Computed values

When an H atom (neighbours Zn at 2.21 Å (which has 4 O); nearest O at 2.52 and 2.57 Å; H at 0.767 Å) at an O vacancy holding two H (charge +1; as H2; the missing O was bonded to 1 In, 1 Ga and 1 Zn; nearest metals In at 2.1 Å, Zn at 2.4 Å, Zn at 2.9 Å, Ga at 3.0 Å and Ga at 3.2 Å) in a-InGaZnO4 obtained at a quenching rate of 3 K ps⁻¹ is calculated with r2SCAN (remark: a learned potential made the glass; it may ionize in a larger cell; this form is never the stable one in HSE06), the s-projected atomic spin population (PAW sphere) is 0.029 electrons.